Simulation summary

S$_{4}$SiSr$_{2}$(010) [P2$_{1}$, monoclinic]
functional: r2SCAN+rVV10
surface energy γ: 0.5 J/m^2

scandium carbodiimide (Sc$_{2}$(CN$_{2}$)$_{3}$) [R$\bar{3}$c, rhombohedral], (01$\bar{1}$2) face
functional: r2SCAN+rVV10
surface energy γ: 0.7 J/m^2

CuMn(100) [P4/mmm, tetragonal]
functional: r²SCAN
surface energy γ: 1.8 J/m^2

Hf9Mo4Co [P63/mmc], (20-21) surface, no spin
functional: r²SCAN
surface energy γ: 2.3 J/m^2

La$_{7}$Nb$_{3}$O$_{30}$W$_{4}$(01$\bar{1}$) [P$\bar{1}$, triclinic]
functional: r²SCAN
surface energy γ: 0.5 J/m^2

sulvanite Cu$_{3}$NbTe$_{4}$(100) [P$\bar{4}$3m, cubic]
functional: r2SCAN+rVV10
surface energy γ: 0.6 J/m^2

GaPY$_{2}$(111) [Cmcm, orthorhombic]
functional: r²SCAN
surface energy γ: 1.0 J/m^2

cadmium(II) selenide (CdSe) [P6$_{2}$22, hexagonal], (10$\bar{1}$2) face
functional: r2SCAN+rVV10
surface energy γ: 0.4 J/m^2

N$_{2}$TeTh$_{2}$(001) [I4/mmm, tetragonal]
functional: r²SCAN
remark: may be polar
surface energy γ: 1.6 J/m^2

Ta3O8 [Pmma], (201) surface
functional: r²SCAN
surface energy γ: 0.7 J/m^2

orthorhombic yttrium ultraphosphate(001)
functional: r²SCAN
surface energy γ: 0.5 J/m^2

magnesite (magnesium carbonate), (10$\bar{1}$4) face
functional: r²SCAN
surface energy γ: 0.6 J/m^2

palladium(II) selenate (PdSeO$_{4}$) [C2/c, monoclinic], (20$\bar{1}$) face
functional: r2SCAN+rVV10
surface energy γ: 0.9 J/m^2

NNd$_{2}$(10$\bar{1}$4) [R$\bar{3}$m, rhombohedral]
functional: r2SCAN+rVV10
surface energy γ: 1.0 J/m^2

Al$_{2}$Fe$_{5}$Si(116) [I4/mmm, tetragonal]
functional: r²SCAN
surface energy γ: 2.0 J/m^2

CsNO3 [Pmmn], (111) surface
functional: r2SCAN+rVV10
surface energy γ: 0.3 J/m^2

orthorhombic dysprosium ferrite(120)
functional: r2SCAN+U
surface energy γ: 1.6 J/m^2

CsLaZnTe3 [Cmcm], (010) surface
functional: r2SCAN+rVV10
surface energy γ: 0.3 J/m^2

C$_{4}$Nb$_{4}$Sc(001) [I4/m, tetragonal]
functional: r²SCAN
surface energy γ: 1.9 J/m^2

K2PtAs2 [Cmcm], (010) surface
functional: r²SCAN
surface energy γ: 0.3 J/m^2

Mg2NF [I41/amd], (101) surface
functional: r2SCAN+rVV10
surface energy γ: 1.2 J/m^2

F$_{4}$MoTl(100) [C2/c, monoclinic]
functional: r2SCAN+U
remark: may be polar
surface energy γ: 1.1 J/m^2

BiCa$_{3}$N(21$\bar{3}$0) [P6$_{3}$/mmc, hexagonal]
functional: r2SCAN+rVV10
remark: may be polar
surface energy γ: 1.1 J/m^2

Ta2Mo2C3 [C2/m], (31-1) surface
functional: r²SCAN
surface energy γ: 1.9 J/m^2